When a neutral tungsten-site vacancy (v_W) (next to 5 V and 9 W) in tetragonal V3W5 (No. 123) (cell size N_atoms = 32) is calculated with r²SCAN+D3(BJ), the density of states N(E) averaged over approximately EF ± 0.4 eV is 0.705 states/eV per atom.